Calculated properties

Within r²SCAN, hexagonal TiZr$_2$NbN$_4$ (P$\bar{6}$m2) is found to have a density of states within about 0.2 eV of the Fermi level of 0.404 states/eV per atom, a shear modulus (Hill average) of 148.3 GPa, a Young's modulus (Hill average) of 378.0 GPa, an elastic constant C11 of 516.1 GPa, an elastic constant C12 of 163.0 GPa and an elastic constant C13 of 142.6 GPa.